Within our DFT code (PBE, 216 sites), the NV defect (q = −1) in 3C-SiC with one Sn atom in a back position and strain components of −0.8%, −0.8% and 0% is found to have a zero-field splitting D of 1048 MHz, an isotropic part of the ¹³C hyperfine tensor at C1 of 82.7 MHz and a dipolar coupling constant b for ¹³C on site C1 of 21.7 MHz.
Within our DFT code (PBE, 216 sites), NV⁻ in diamond with back Si+Si+Si at (+2, +2, −2)% strain is found to have a zero-field splitting D of 1726 MHz, an isotropic part of the ¹³C hyperfine tensor at C1 of 111 MHz and a dipolar coupling constant b for ¹³C on site C1 of 23.8 MHz.
SV (q = 0) in 3C-SiC with strain components (−1%, 0%, +1%) was studied in VASP (PBE), where its zero-field splitting D equals 1670 MHz and its transverse ZFS E equals 27.0 MHz.